We ran PBEsol+D3(BJ) on NaMg$_{4}$LaBi$_{4}$ (space group P2/m) and found that its hole mass (harmonic mean over directions) is 0.167 m_e.